DFT results

- Cs1 Ir1 Se2 in R-3m: PBE magnetic moment 0.00 μB per atom
- Cr1 Gd1 O4 Sr1 in C2/m: r2SCAN magnetic moment 1.00 μB per atom
- Lu2Se3 in Fddd: PBEsol magnetic moment 0.00 μB per atom
- F1 In1 Se1 in P3m1: r²SCAN+rVV10 magnetic moment 0.00 μB per atom
- NaZn4TlSb4 in I4: r2SCAN magnetic moment 0.00 μB per atom
- Al1 B1 Ni3 in Pm-3m: r2SCAN magnetic moment 0.00 μB per atom
- Mn3 Rh1 in C222_1: r2SCAN magnetic moment 0.00 μB per atom
- Ac2 O2 Pt1 in P-3m1: HSE06 magnetic moment 0.00 μB per atom
- BaHPO4·H2O in P2_1: r²SCAN+rVV10 magnetic moment 0.00 μB per atom
- Mn1 P1 Sc1 in P4/nmm: r2SCAN magnetic moment 1.00 μB per atom
- KFe2S3 in Cmcm: r2SCAN magnetic moment 1.50 μB per atom
- C1 N2 O1 S2 in P2_1/m: r²SCAN+D4 magnetic moment 0.00 μB per atom
- Co1 Li1 Ni6 O8 in Fm-3m: r²SCAN+U magnetic moment 0.00 μB per atom
- Hg1 Te3 Tl4 in I4/mcm: r2SCAN magnetic moment 0.00 μB per atom
- Cl6 Fe2 Rb1 in Fm-3m: r²SCAN+U+rVV10 magnetic moment 0.11 μB per atom
- RhIrO4 in P21/c: r2SCAN magnetic moment 0.00 μB per atom
- VReBr6 in R3: r²SCAN+U magnetic moment 0.00 μB per atom
- Ca1 Fe3 O6 in C2/m: r²SCAN+U magnetic moment 0.40 μB per atom
- Ga1 Pt2 Zr1 in P6_3/mmc: PBE magnetic moment 0.00 μB per atom
- I3 Sr1 Tl1 in Pnma: r²SCAN+rVV10 magnetic moment 0.00 μB per atom
- La1 O2 Rb1 in R-3m: r²SCAN+U magnetic moment 0.00 μB per atom
- Cs2LiFeF6 in Pnnm: r²SCAN+U (remark: the magnetic order is undecided) magnetic moment 0.00 μB per atom
- Li1 Si2 Y2 in P4/mbm: PBE magnetic moment 0.00 μB per atom
- Li1 Na1 O7 Si3 in Pca2_1: r2SCAN magnetic moment 0.00 μB per atom